First-principles data

| crystal | space group | method | shear modulus [GPa] | Young modulus [GPa] |
|---|---|---|---|---|
| Sc2MoMn6 | I4_1/amd | r2SCAN | 62 | 144 |
| Ti4Mn4Al | Pmma | r2SCAN | 60 | 142 |
| Ta3V5Ru16ZnSi7 | I-4m2 | r2SCAN | 140 | 357 |
| Hf3Co4Al | P4/mmm | r2SCAN | 89 | 225 |
| Sr3VO6 | Cmc2_1 | r2SCAN | 28 | 74 |
| NdCoSb2 | P4/nmm | r2SCAN | 41 | 105 |
| Cs3RbCr3GeBr6Cl6 | R-3m | r2SCAN+rVV10 | 19 | 48 |
| scandium monophosphide (ScP) | P6_3/mmc | r2SCAN+rVV10 | 23 | 62 |